Co₂B [I4/mcm, No. 140], double counting: fixed, kelvin: 600 / r2SCAN+DMFT at 600 K with a fixed double counting / percentage of magnetic-ion-derived states at the poorer edge of the DMFT gap E_g, reported as 0 if E_g is zero or set by a wide band: 0.00 %
Ti₂SiC [P6₃/mmc, No. 194], F interstitial / r2SCAN / E_bind (single F interstitial): 2.29 eV / V(host + one F atom) − V(host): 9.9 Å3 / difference in total cell magnetic moment (with minus without one interstitial F atom): 0.00 μB
(131)-oriented alpha-Na₂IrO₃ surface / r2SCAN / electron work function: 3.34 eV
(110)-oriented V₅SiC₂ surface [I4/mcm, No. 140] / r2SCAN / surface energy σ: 3.09 J/m^2
La₂₄GaTi₇O₄₈ [Cm, No. 8] / HSE06 (remark: the magnetic order is undecided) / max. atomic moment: 0.62 μB / magnetic polarization J: 0.01 T
ZrIrIn [P6̄2m, No. 189] / r2SCAN+rVV10 / formation energy from the elements: -0.73 eV/atom
ScGe₃ [Cmcm, No. 63] / r2SCAN+rVV10 / formation energy from the elements: -0.42 eV/atom
(100)-oriented Tl₂PdBr₄ surface [P4/mmm, No. 123] / r2SCAN+rVV10 / surface energy σ: 0.19 J/m^2
(001)-oriented Ag₃Sb₄Te₈ surface [C2/m, No. 12] / r2SCAN+rVV10 / surface energy σ: 0.40 J/m^2
(311̄)-oriented Ti₂V₂C₃ surface [C2/m, No. 12] / PET-MAD, on structures that it relaxed and DFT didn't (remark: on (31−1), next to Ti and V) / CO dissociation barrier from the adsorbed state, with energies and relaxed structures from a machine-learned interatomic potential: 0.70 eV / transition-state energy for CO dissociation (MLIP energies and geometries): -1.41 eV / E_ads(dissociated CO, adjacent fragments, MLIP//MLIP): -5.21 eV
La₅CuAg₄ [P4/mmm, No. 123], neutral La vacancy / r2SCAN / change in net magnetic moment per vacancy: 0.00 μB
UAl5 [Cmmm] / r2SCAN / magnetic moment: 0.00 μ_B/atom